Task: estimate the GGA-PBEsol result for Nb3W5 (space group Pmm2).
Answer: phonon-limited resistivity at 300 K 47.3 μΩ cm

Q: What does r²SCAN give for Ag5 Cu1 (space group P4/mmm, No. 123)?
A: The phonon-limited resistivity at 300 K is 2.3 μΩ cm.

Task: estimate the r²SCAN result for Nb4CN3 (space group Pm).
Answer: phonon-limited resistivity at 300 K 86.4 μΩ cm

Q: What does GGA-PBEsol give for In1 Sn1 Ti6 (space group P6̄m2, No. 187) (in the unit cell of Ti₆InGe)?
A: The phonon-limited resistivity at 300 K is 75.9 μΩ cm.

Q: What does GGA-PBEsol give for h-ZrRuP (space group P6̄2m, No. 189) (remark: doubtful)?
A: The phonon-limited resistivity at 300 K is 160.8 μΩ cm.

Task: estimate the r²SCAN result for Ga1 Hf2 Zr3 (space group P4/mmm, No. 123).
Answer: phonon-limited resistivity at 300 K 68.2 μΩ cm

Task: estimate the r²SCAN result for Ir1 Ni1 (space group P4/mmm, No. 123).
Answer: phonon-limited resistivity at 300 K 7.9 μΩ cm

Q: What does r²SCAN give for Cu1 Mg4 Rh3 (space group R3̄m, No. 166)?
A: The phonon-limited resistivity at 300 K is 7.8 μΩ cm.

Q: What does r²SCAN give for Mo1 Si1 (space group P2₁3, No. 198) (remark: doubtful)?
A: The phonon-limited resistivity at 300 K is 96.5 μΩ cm.

Q: What does r²SCAN give for Al2 Hf1 Pd1 (space group P4/mmm, No. 123) (in the unit cell of HfPdGa₂)?
A: The phonon-limited resistivity at 300 K is 12.4 μΩ cm.

Q: What does GGA-PBEsol give for Ta3 W1 (space group P2/m, No. 10)?
A: The phonon-limited resistivity at 300 K is 11.2 μΩ cm.

Q: What does GGA-PBEsol give for Al3 Cu2 Ni1 (space group Cmmm, No. 65) (in the unit cell of PtCu₂Al₃)?
A: The phonon-limited resistivity at 300 K is 9.8 μΩ cm.

Task: estimate the r²SCAN result for Al1 As1 Ga1 N1 (space group P3m1, No. 156) (remark: doubtful).
Answer: phonon-limited resistivity at 300 K 50.3 μΩ cm

Q: What does GGA-PBEsol give for C2 Ga1 Mo4 Zn1 (space group P6̄m2, No. 187)?
A: The phonon-limited resistivity at 300 K is 24.4 μΩ cm.

Task: estimate the GGA-PBEsol result for B2 Co2 Y1 (space group I4/mmm, No. 139).
Answer: phonon-limited resistivity at 300 K 11.4 μΩ cm

Task: estimate the GGA-PBEsol result for C2 Hf1 N2 V3 (space group P3m1, No. 156).
Answer: phonon-limited resistivity at 300 K 65.3 μΩ cm

Task: estimate the GGA-PBEsol result for Mg2La2Sb2N (space group I4/mmm).
Answer: phonon-limited resistivity at 300 K 24.4 μΩ cm

Task: estimate the GGA-PBEsol result for Au1 Pd1 Zn1 (space group I4mm, No. 107).
Answer: phonon-limited resistivity at 300 K 4.9 μΩ cm

Q: What does GGA-PBEsol give for NbPt2Ge3 (space group Pm)?
A: The phonon-limited resistivity at 300 K is 56.2 μΩ cm.

Task: estimate the GGA-PBEsol result for Al3 Mg1 Ru2 (space group P4/mmm, No. 123).
Answer: phonon-limited resistivity at 300 K 8.5 μΩ cm

Q: What does r²SCAN give for Ca1 Ir2 Zr1 (space group P4/mmm, No. 123)?
A: The phonon-limited resistivity at 300 K is 4.4 μΩ cm.

Task: estimate the r²SCAN result for C1 N2 Ti4 (space group I4̄m2, No. 119).
Answer: phonon-limited resistivity at 300 K 47.1 μΩ cm

Q: What does GGA-PBEsol give for Ge2 Ta1 V2 Zr1 (space group P4mm, No. 99)?
A: The phonon-limited resistivity at 300 K is 25.8 μΩ cm.

Task: estimate the GGA-PBEsol result for Ca1 Cu1 Zn1 (space group P4/nmm, No. 129).
Answer: phonon-limited resistivity at 300 K 13.2 μΩ cm